Simulation summary

Fm-3m Au(110) on R-3m KLaO2(0001), fit 4 was studied in r2SCAN+rVV10 (remark: this method failed a lab check: work of separation), where its ideal work of separation equals 0.446 J m-2.
Within r2SCAN+rVV10, Im-3m Nb(110)/Fm-3m NaF(100), coincidence cell 2 (remark: this method failed a lab check: work of separation) is found to have an ideal work of separation of 0.423 J m-2.
Within r2SCAN+rVV10, Pm-3n Mo3Si(111)/P63mc InN(10-10) is found to have a minimum distance across the interface d_min of 1.92 Å and an interface dipole barrier of -0.193 eV.
Im-3m Nb(110)/P21/m V2O5(001) was studied in r2SCAN+rVV10 (remark: this method failed a lab check: work of separation), where its ideal work of separation equals 3.74 J m-2.
Within HSE06 + SOC, the junction between InP and Al0.3125In0.6875As grown on In0.75Al0.25As(001) is found to have a conduction band offset of Al0.3125In0.6875As with respect to InP of -0.0523 eV, a valence band offset of InP with respect to Al0.3125In0.6875As of -0.219 eV, a calculated band gap of InP of 1.21 eV and a calculated band gap of Al0.3125In0.6875As of 0.938 eV.
Within r2SCAN+rVV10, Fm-3m PaN(110)/Pbcn Rh2O3(001) (remark: this method failed a lab check: work of separation) is found to have an ideal work of separation of 5.22 J m-2.
Within r²SCAN, the (100) surface of HfSiO4 (I41/amd) is found to have a VBM depth below vacuum of 7.79 eV.
The (100) surface of TiSi2O6 (C2/c) was studied in r²SCAN, where its specific surface energy equals 0.76 J m-2.
a P63mc CdS(11-20)/Pnma Ca2Sn(100) stack was studied in r2SCAN+rVV10 with HSE06 band edges, where its valence band offset of CdS with respect to Ca2Sn equals -2.51 eV and its conduction band offset of CdS with respect to Ca2Sn equals -0.701 eV.
YOI on MgPSe3 was studied in r2SCAN+rVV10, where its interface binding energy equals 11.0 meV/Å², its interlayer distance equals 3.82 Å and its interfacial dipole step ΔV equals -0.0214 eV.
Pnma SrCaSn(001)/Cmc21 Bi2GeO5(110) was studied in r2SCAN+rVV10, where its ideal work of separation equals 1.74 J m-2, its minimum distance across the interface d_min equals 2.41 Å and its interface dipole barrier equals 0.288 eV.
Within r2SCAN+rVV10 with HSE06 band edges, a P42/mnm SnO2(101)/P63/mmc MoSe2(0001) stack is found to have a valence band offset of SnO2 with respect to MoSe2 of -2.42 eV and a conduction band offset of SnO2 with respect to MoSe2 of -0.969 eV.
Within r2SCAN+rVV10 with HSE06 band edges, an Ibam Ba2ZnSb2(110)/I4/mcm TlSe(100) stack is found to have a valence band offset of Ba2ZnSb2 with respect to TlSe of 0.506 eV and a conduction band offset of Ba2ZnSb2 with respect to TlSe of 0.598 eV.
a film of Zr on GaP(110) was studied in r²SCAN, where its interface energy per unit area equals -1.89 J m-2.
I4/mmm In(101)/Cmc21 Si2N2O(010) was studied in r2SCAN+rVV10, where its minimum distance across the interface d_min equals 2.18 Å and its interface dipole barrier equals -1.45 eV.
Within r2SCAN+rVV10, R-3m LiPb(01-12)/Fm-3m Pb(110) is found to have an ideal work of separation of 0.899 J m-2, a minimum distance across the interface d_min of 3.08 Å and a contact potential across the interface of -0.0503 eV.
rock salt YN (Fm-3m, #225) was studied in r²SCAN, where its formation enthalpy equals -1.96 eV/atom. In the lab, it shows a formation enthalpy of -301 kJ/mol (298 K).
Within r²SCAN, a film of Nb5Si3 on Si(111) is found to have an interface energy per unit area of 1.29 J m-2.
P63/mmc Ru(10-11) on R-3c Ga2O3(01-12) was studied in r2SCAN+rVV10 with HSE06 band edges (remark: this method failed a lab check: a barrier's change between two metals on one substrate), where its electron Schottky barrier equals 1.57 eV and its hole Schottky barrier equals 3.07 eV.
a vertical InOCl/arsenene heterostructure of monolayers was studied in HSE06 with r2SCAN's spin-orbit shift, where its calculated band gap of arsenene equals 2.12 eV and its calculated band gap of InOCl equals 4.25 eV.
Fm-3m ZrO2(110)/Fm-3m KI(110), coincidence cell 4 was studied in r2SCAN+rVV10, where its ideal work of separation equals 0.450 J m-2, its minimum distance across the interface d_min equals 2.51 Å and its interface dipole barrier equals -0.160 eV.
Mg3Se2S (Cc, #9) was studied in r²SCAN, where its bulk modulus equals 53 GPa.
Within r2SCAN+rVV10, P21/c HfO2(11-1) on P21/c La2SiO5(010) is found to have an ideal work of separation of 1.11 J m-2, a minimum distance across the interface d_min of 2.09 Å and an interface dipole barrier of 1.42 eV.
Within HSE06 + SOC, the junction between In0.1875Al0.125Ga0.6875As and Al0.75Ga0.25As0.8125P0.1875 grown on GaAs(001) is found to have a conduction band offset of Al0.75Ga0.25As0.8125P0.1875 with respect to In0.1875Al0.125Ga0.6875As of 0.200 eV, a valence band offset of In0.1875Al0.125Ga0.6875As with respect to Al0.75Ga0.25As0.8125P0.1875 of 0.511 eV, a calculated band gap of In0.1875Al0.125Ga0.6875As of 1.23 eV and a calculated band gap of Al0.75Ga0.25As0.8125P0.1875 of 1.94 eV.